At the DFT-r2SCAN level, rhombohedral Pb2MgSn2S5 [R-3m, no. 166] (at the lattice parameters of Pb2CdSn2S5) shows a lowest zone-center optical phonon frequency (negative if imaginary) of -32.93 cm⁻¹. At the DFT-HSE06 level, monoclinic Cs2Al2P2S [C2/m, no. 12] ((001) in-plane biaxial strain of -1%) shows a lowest zone-center optical phonon frequency (negative if imaginary) of 49.50 cm⁻¹. According to MACE-MPA-0 (machine-learned potential), cubic Ta2CrFe [Fm-3m, no. 225] has a lowest zone-center optical phonon frequency (negative if imaginary) of 172.5 cm⁻¹. At the DFT-r2SCAN level, Mn4Fe2GeSi [P-4m2] (at 16 GPa) (remark: doubtful) shows a lowest zone-center optical phonon frequency (negative if imaginary) of 165.1 cm⁻¹.